Calculations on orthorhombic BaGeO2S [Cmcm] with r2SCAN yield a magnitude of e²qQ/h at the Ge site of 17.7 MHz, a highest NQR transition frequency for Ge of 2.88 MHz, an EFG V_zz (O) of -7.56 ×10²¹ V/m², an EFG asymmetry (O) of 0.83, a magnitude of e²qQ/h at the O site of 4.68 MHz and a highest NQR transition frequency for O of 1.27 MHz. Calculations on tetragonal AlTi2V [P4/mmm] with r2SCAN yield a magnitude of e²qQ/h at the V site of 2.96 MHz, a highest NQR transition frequency for V of 0.635 MHz, an EFG V_zz (Al) of -1.08 ×10²¹ V/m², an EFG asymmetry (Al) of 0.00, a magnitude of e²qQ/h at the Al site of 3.82 MHz and a highest NQR transition frequency for Al of 1.15 MHz. With r2SCAN, we obtain for trigonal BaCaGe2Mg2 [P-3m1] a magnitude of e²qQ/h at the Ca site of 0.250 MHz, a highest NQR transition frequency for Ca of 0.054 MHz, an EFG V_zz (Mg) of 1.92 ×10²¹ V/m², an EFG asymmetry (Mg) of 0.00, a magnitude of e²qQ/h at the Mg site of 9.23 MHz and a highest NQR transition frequency for Mg of 2.77 MHz. With r2SCAN+rVV10, we obtain for triclinic PdC8O2N2H10I2 [P-1] a magnitude of e²qQ/h at the O site of 8.43 MHz, a highest NQR transition frequency for O of 2.53 MHz, an EFG V_zz (I) of 58.6 ×10²¹ V/m², an EFG asymmetry (I) of 0.18, a magnitude of e²qQ/h at the I site of 974 MHz and a highest NQR transition frequency for I of 290 MHz. Calculations on monoclinic MoNb2TaTi [P21/m] with r2SCAN yield a magnitude of e²qQ/h at the Ta site of 241 MHz, a highest NQR transition frequency for Ta of 51.5 MHz, an EFG V_zz (Mo) of 1.46 ×10²¹ V/m², an EFG asymmetry (Mo) of 0.23, a magnitude of e²qQ/h at the Mo site of 0.778 MHz and a highest NQR transition frequency for Mo of 0.231 MHz. With r2SCAN+rVV10, we obtain for triclinic C14H10N2NiO4S4 [P-1] a magnitude of e²qQ/h at the Ni site of 49.8 MHz and a highest NQR transition frequency for Ni of 24.9 MHz. With r2SCAN+rVV10, we obtain for monoclinic Br2Cl2OTaTl [C2] a magnitude of e²qQ/h at the Br site of 137 MHz, a highest NQR transition frequency for Br of 71.5 MHz, an EFG V_zz (Cl) of 7.50 ×10²¹ V/m², an EFG asymmetry (Cl) of 0.63, a magnitude of e²qQ/h at the Cl site of 14.8 MHz and a highest NQR transition frequency for Cl of 7.89 MHz. Calculations on Cs2InAcBr6 [P21/c] with r2SCAN+rVV10 yield a magnitude of e²qQ/h at the In site of 33.3 MHz, a highest NQR transition frequency for In of 5.54 MHz, an EFG V_zz (Ac) of 5.77 ×10²¹ V/m² and an EFG asymmetry (Ac) of 0.48.